Computed values

silicon (Si) [No. 227], Zr interstitial at the 90° Shockley partial dislocation, Burgers vector 1/6⟨112⟩, line along ⟨110⟩, glide plane (111), core structure: glide set, with the double-period reconstruction, one defect per 15.4 Å of line by DFT-r2SCAN -> shortest interatomic distance from Zr in the bulk crystal (charge state +1) 2.52 Å, Löwdin partial charge of Zr in the bulk for the +1 charge state 0.15 e, Hirshfeld moment on the Zr atom in the bulk crystal (q = +1) 0.88 Bohr magnetons